Simulation summary

Crystal  Symmetry  System  Functional  Result
TiSF2  P4/mmm  -  r2SCAN  V/N 17.5 Å³/atom
NaHZnP2O7  P-1, triclinic  +3% [100] uniaxial strain  LDA  theoretical VBM–CBM gap 4.20 eV
layered lithium cobaltate  R-3m, rhombohedral  -  LDA  theoretical VBM–CBM gap 0.83 eV
CuZn2O3  Imm2, orthorhombic  -  SevenNet-l3i5 (machine-learned potential)  bulk modulus B 124 GPa
CsLiMoO4  F-43m  -  AM05  arithmetic mean of the Voigt and Reuss shear moduli 8.81 GPa; Hill-averaged Young's modulus 24.45 GPa; elastic stiffness coefficient c11 40.22 GPa; elastic stiffness coefficient c12 33.99 GPa; elastic stiffness coefficient c44 17.11 GPa
magnesium orthogermanate (Mg2GeO4)  P-3m1, trigonal  -1% biaxial strain parallel to (0001)  r2SCAN  harmonic mean of the directional hole effective masses 5.802 mₑ
ScInY2O6  R3, rhombohedral  -3% biaxial strain parallel to (10-10)  PBEsol  effective mass of electrons 0.48 mₑ
RbCs4Cl3Br2  P4/mmm, tetragonal  -  HSE06@PBE  theoretical VBM–CBM gap 5.50 eV